With r2SCAN+rVV10, we obtain for a bilayer of WSiGeN4 (N-Si-N-W-N-Ge-N from the bottom) on WSi2N4 with its upper layer shifted 7/12 of the cell's long diagonal from AbBcBbA AcCbCcA stacking (sites lettered from the bottom, anions in capitals, strained to a common lattice, AbBcBbA BaAcAaB is at 1/3) (remark: not checked against measurements) an E − E(AbBcBbA BaAcAaB) of 45.25 meV per unit cell, a van der Waals gap (distance between facing atomic planes) of 3.131 Å and a change in electrostatic potential from the bottom vacuum to the top vacuum of -554.5 mV.